a shorted capacitor of polar (Pca21) ZrO2 (001) between Ir(110) electrodes, 8 cation planes thick, fcc Ir strained to fit the film, abrupt single-domain model, polarization counted from cubic fluorite, polarized from bottom to top, with one O moved from the film's outermost layer into the electrode at the top interface, one per 80 Å², neutral cell | r²SCAN+rVV10 (remark: not checked against measurements; an electrode reconstructed; the defect may be spread over several sites) | defect-induced Bader electron gain of the bottom electrode's own atoms: -0.07 | number of electrons accepted from the defect by the atoms of the top electrode itself, from Bader charge analysis: 0.31 | net Bader charge of the moved O: -0.84 e | depth of the moved O inside the electrode, from its first metal plane: 1.59 Å